tetragonal Ga₂Al₂B₃As₇ (space group No. 119) by PBEsol -> transverse speed of sound in a polycrystal 3.485 km/s, elastic Debye temperature 434.8 K
orthorhombic Ca₂HfZr₃Ir₄ (space group No. 21) by PET-OMAD-S (machine-learned potential) -> transverse speed of sound in a polycrystal 1.905 km/s, elastic Debye temperature 228.9 K